First-principles data

cubic Ag₃Ta in Pm3̄m, No. 221 by PBEsol -> lowest zone-center optical phonon frequency (negative if imaginary) 72.93 cm-1
wurtzite ZnSe in P63mc by PBEsol -> conduction-band effective mass 0.10 m_0; vs measured: ZnSe (zincblende, F-43m): electron mass 0.14 m_e (300 K)